Computed values

Calculations on KFeBr3 in Pnma, no. 62 (calculated at 300 K) with r2SCAN+U+rVV10 yield a median vg (heat carriers, highest-κ direction) of 1.3 km s⁻¹ and a median heat-carrier lifetime in the most thermally conductive direction of 3.4 ps.

With r2SCAN+rVV10, we obtain for Pt2IrO6 in C2/m, no. 12 (calculated at 600 K) a median phonon group velocity (heat-carrying modes, minimum-κ direction) of 1.0 km s⁻¹ and a median heat-carrier lifetime in the least thermally conductive direction of 28 ps.

With r2SCAN+rVV10, we obtain for PbHfS3 in Pnma, no. 62 (calculated at 600 K) a median phonon group velocity (heat-carrying modes, minimum-κ direction) of 1.0 km s⁻¹ and a median heat-carrier lifetime in the least thermally conductive direction of 12 ps.

Calculations on cupric molybdate in P-1, no. 2 (calculated at 300 K) with r2SCAN yield a median vg (heat carriers, highest-κ direction) of 2.6 km s⁻¹ and a median heat-carrier lifetime in the most thermally conductive direction of 7.1 ps.